Simulation summary

Formula & Space group & System & Method & Remark & Result \\
\hline
C$_3$Si$_5$ & P-4m2 & - & DFT (PBEsol) & doubtful & density of states N(E) averaged over approximately E$_F$ ± 0.2 eV 0.294 states/eV per atom \\
CoHf$_3$ & Cmcm & - & BEEF-vdW & - & density of states N(E) averaged over approximately E$_F$ ± 0.2 eV 1.281 states/eV per atom \\
Y3PdZn2 & P4/mmm & +1.2% uniaxial strain along [001] & DFT (PBEsol) & - & density of states N(E) averaged over approximately E$_F$ ± 0.2 eV 0.703 states/eV per atom; strain-induced change in total energy 0.523 meV/atom; uniaxial tensile stress (negative in compression) 0.872 GPa \\
Y5OSe4 & I4/m & - & WC & - & density of states N(E) averaged over approximately E$_F$ ± 0.2 eV 0.530 states/eV per atom \\
HfNbSi$_4$Ti$_2$ & Pmmm & fixed Ti$_2$NbVSi$_4$ cell & r2SCAN meta-GGA & - & density of states N(E) averaged over approximately E$_F$ ± 0.2 eV 0.481 states/eV per atom \\
GeSSb & C2/m & - & vdW-DF-cx & - & density of states N(E) averaged over approximately E$_F$ ± 0.2 eV 0.186 states/eV per atom \\
V3PdCu & I4mm & -3% biaxial strain in the (001) plane & vdW-DF2 & - & density of states N(E) averaged over approximately E$_F$ ± 0.2 eV 0.957 states/eV per atom \\
MoNTa & P4/nmm & at 3 GPa & SCAN & - & density of states N(E) averaged over approximately E$_F$ ± 0.2 eV 0.257 states/eV per atom \\
Pb2HgSnTeSe3 & Pm & at 6 GPa & SCAN & - & density of states N(E) averaged over approximately E$_F$ ± 0.2 eV 0.191 states/eV per atom \\
Al$_2$Cu$_2$PtRu & Fmm2 & fixed RuCoCu$_2$Al$_2$ cell & vdW-DF & - & density of states N(E) averaged over approximately E$_F$ ± 0.2 eV 0.746 states/eV per atom \\
L10 RhTi & - & uniaxial [001] strain of -1.5% & DFT-LDA & doubtful: the average over energy may be far from the value at the Fermi level itself, and can even change the other way & density of states N(E) averaged over approximately E$_F$ ± 0.2 eV 1.245 states/eV per atom \\
Ag5Sn2 & P-1 & - & DFT (PBEsol) & - & density of states N(E) averaged over approximately E$_F$ ± 0.2 eV 0.315 states/eV per atom \\
IrN & F-43m & - & rSCAN & - & density of states N(E) averaged over approximately E$_F$ ± 0.2 eV 0.598 states/eV per atom; average v$_F$ 5.761 10⁵ m/s \\
Al$_5$CoPdSr & Imm2 & - & HLE17 & - & density of states N(E) averaged over approximately E$_F$ ± 0.2 eV 0.466 states/eV per atom \\
NbS$_4$Sn & C2/m & - & r²SCAN+rVV10 & - & density of states N(E) averaged over approximately E$_F$ ± 0.2 eV 0.422 states/eV per atom \\
Ag$_3$Ca$_4$Rh & R-3m & - & HSE06 hybrid DFT & - & density of states N(E) averaged over approximately E$_F$ ± 0.2 eV 0.354 states/eV per atom; Hill-averaged shear modulus G$_H$ 20.01 GPa; Hill-averaged Young's modulus 51.99 GPa; elastic stiffness constant C$_{11}$ 69.12 GPa; elastic stiffness constant C$_{12}$ 32.62 GPa; elastic stiffness constant C$_{13}$ 27.00 GPa \\